DFT results

crystal; space group; method; result
AgYRaS3; No. 12; r²SCAN+rVV10; "electrons per atom (filled shells, Ag 4d) 9.9; band centre from the valence band top (filled shells, Ag 4d) -3.22 eV; electrons per atom (filled shells, Y 4d) 1.8; electrons per atom (filled shells, S 3p) 5.1; band centre from the valence band top (filled shells, S 3p) -2.42 eV"
HfPtBa2O6; No. 225; r2SCAN; "electrons per atom (filled shells, O 2p) 5.1; band centre from the valence band top (filled shells, O 2p) -2.89 eV"
Au2Zn4Sn; P42/mnm; r2SCAN; "electrons per atom (filled shells, Sn 5p) 2.9; band centre from the Fermi level (filled shells, Sn 5p) -3.26 eV"
Pd4Pt5Ga4; I4/m; r2SCAN; "electrons per atom (filled shells, Pd 4d) 9.3; band centre from the Fermi level (filled shells, Pd 4d) -2.95 eV; electrons per atom (filled shells, Pt 5d) 9.0; band centre from the Fermi level (filled shells, Pt 5d) -3.45 eV; electrons per atom (filled shells, Ga 4s) 1.1; band centre from the Fermi level (filled shells, Ga 4s) -7.51 eV"
BaSrNiWO6; F-43m; r²SCAN+U; "electrons per atom (filled shells, Ba 5p) 5.9; band centre from the valence band top (filled shells, Ba 5p) -10.06 eV; electrons per atom (filled shells, Ni 3d) 8.2; band centre from the valence band top (filled shells, Ni 3d) -2.32 eV; electrons per atom (filled shells, W 5d) 3.0; band centre from the valence band top (filled shells, W 5d) -4.08 eV"
P2Te4O13; No. 14; r²SCAN+rVV10; "electrons per atom (filled shells, O 2p) 5.0; band centre from the valence band top (filled shells, O 2p) -3.34 eV"
Ir3CoBa2O12; No. 12; r²SCAN+U; "electrons per atom (filled shells, O 2p) 4.9; band centre from the Fermi level (filled shells, O 2p) -3.64 eV"
strontium selenate (SrSeO4); No. 64; r2SCAN; "electrons per atom (filled shells, Se 4p) 1.4; band centre from the valence band top (filled shells, Se 4p) -5.03 eV; electrons per atom (filled shells, O 2p) 5.0; band centre from the valence band top (filled shells, O 2p) -1.87 eV"
scandium oxyfluoride (ScOF); No. 14; r2SCAN; "electrons per atom (filled shells, Sc 3d) 1.1; band centre from the valence band top (filled shells, Sc 3d) -2.54 eV; electrons per atom (filled shells, O 2p) 4.9; band centre from the valence band top (filled shells, O 2p) -1.51 eV; electrons per atom (filled shells, F 2p) 5.6; band centre from the valence band top (filled shells, F 2p) -4.09 eV"
AgAsF7; No. 74; r2SCAN; "electrons per atom (filled shells, Ag 4d) 9.3; band centre from the valence band top (filled shells, Ag 4d) -1.87 eV; electrons per atom (filled shells, As 4s) 0.6; band centre from the valence band top (filled shells, As 4s) -9.61 eV; electrons per atom (filled shells, As 4p) 0.9; band centre from the valence band top (filled shells, As 4p) -5.86 eV"
Bi3InPd4Sr2; No. 115; r²SCAN+rVV10; "electrons per atom (filled shells, Pd 4d) 9.4; band centre from the Fermi level (filled shells, Pd 4d) -3.07 eV; electrons per atom (filled shells, In 5s) 1.3; band centre from the Fermi level (filled shells, In 5s) -5.60 eV; electrons per atom (filled shells, In 5p) 2.2; band centre from the Fermi level (filled shells, In 5p) -2.65 eV"
Np2BaK2S7; No. 139; r²SCAN+rVV10; "electrons per atom (filled shells, K 3p) 6.0; band centre from the valence band top (filled shells, K 3p) -13.45 eV; electrons per atom (filled shells, Ba 5p) 6.0; band centre from the valence band top (filled shells, Ba 5p) -13.10 eV; electrons per atom (filled shells, Np 6d) 2.7; electrons per atom (filled shells, Np 5f) 3.9"
C23H29O4P; P1; r²SCAN+rVV10; "electrons per atom (filled shells, O 2p) 4.7; band centre from the valence band top (filled shells, O 2p) -2.74 eV"
Sn3(P2O7)2; P21/c; r2SCAN; "electrons per atom (filled shells, Sn 5s) 1.4; band centre from the valence band top (filled shells, Sn 5s) -3.60 eV; electrons per atom (filled shells, Sn 5p) 0.9; band centre from the valence band top (filled shells, Sn 5p) -4.44 eV; electrons per atom (filled shells, P 3p) 1.1; band centre from the valence band top (filled shells, P 3p) -6.14 eV"
Al5Cu5Eu2; No. 47; r2SCAN; "electrons per atom (filled shells, Al 3p) 2.4; band centre from the Fermi level (filled shells, Al 3p) -3.10 eV"
Au5Ag2Cu4; No. 12; r2SCAN; "electrons per atom (filled shells, Cu 3d) 9.8; band centre from the Fermi level (filled shells, Cu 3d) -2.46 eV; electrons per atom (filled shells, Ag 4d) 9.9; band centre from the Fermi level (filled shells, Ag 4d) -4.89 eV; electrons per atom (filled shells, Au 5d) 9.8; band centre from the Fermi level (filled shells, Au 5d) -4.63 eV"
Al6PdSi2; No. 189; r2SCAN; "electrons per atom (filled shells, Pd 4d) 9.3; band centre from the Fermi level (filled shells, Pd 4d) -5.23 eV; electrons per atom (filled shells, Al 3p) 1.9; band centre from the Fermi level (filled shells, Al 3p) -5.02 eV; electrons per atom (filled shells, Si 3p) 3.1; band centre from the Fermi level (filled shells, Si 3p) -4.18 eV"
C14H34CuN4O18S2; No. 2; r²SCAN+rVV10; "electrons per atom (filled shells, C 2p) 2.8; band centre from the valence band top (filled shells, C 2p) -5.27 eV; electrons per atom (filled shells, O 2p) 5.0; band centre from the valence band top (filled shells, O 2p) -4.37 eV; electrons per atom (filled shells, S 3p) 1.2; band centre from the valence band top (filled shells, S 3p) -6.84 eV"
NpBaLiN3; No. 63; r2SCAN; "electrons per atom (filled shells, N 2p) 4.0; band centre from the valence band top (filled shells, N 2p) -1.98 eV"
AuSc2YC; No. 123; r2SCAN; "electrons per atom (filled shells, C 2p) 3.5; band centre from the Fermi level (filled shells, C 2p) -2.40 eV"
SmBS3; No. 33; r2SCAN; "electrons per atom (filled shells, Sm 5d) 1.7; electrons per atom (filled shells, B 2p) 2.3; electrons per atom (filled shells, S 3p) 4.5; band centre from the valence band top (filled shells, S 3p) -2.35 eV"
PaSiB; P-6m2; r2SCAN; "electrons per atom (filled shells, B 2p) 2.6; band centre from the Fermi level (filled shells, B 2p) -4.18 eV"
Y4SbTe7; No. 115; r²SCAN+rVV10; "electrons per atom (filled shells, Y 4d) 2.0; electrons per atom (filled shells, Sb 5s) 1.7; band centre from the Fermi level (filled shells, Sb 5s) -9.26 eV; electrons per atom (filled shells, Sb 5p) 3.4; band centre from the Fermi level (filled shells, Sb 5p) -3.12 eV; electrons per atom (filled shells, Te 5s) 1.8"
BaNi2Ga; P63/mmc; r2SCAN; "electrons per atom (filled shells, Ga 4p) 2.9; band centre from the Fermi level (filled shells, Ga 4p) -2.74 eV"